Simulation summary

When neutral Vac_Si (site 4 of 4) in C1 Ge1 Si2 in #26 (32-atom supercell, elemental reference states) is calculated with WC (remark: doubtful: it includes the strain energy of another functional's geometry), the defect formation energy is 1.67 eV. When a neutral Cr-on-Pt antisite (12-fold site) in CrPt5P in P4/mmm (28-atom cell, from the pure elements) is calculated with r²SCAN (remark: doubtful), the defect formation energy is 0.63 eV. We ran PBEsol on neutral Zr_Sn in a sheet of S6 Sn1 Ti1 Zr1 (36-atom supercell, elemental reference states) and found that its defect formation energy is -3.91 eV. We ran HSE06 on neutral Hg_S in defect chalcopyrite HgAl2S4 (35-atom supercell, elemental reference states) (remark: doubtful: it includes the strain energy of another functional's geometry) and found that its defect formation energy is 4.02 eV.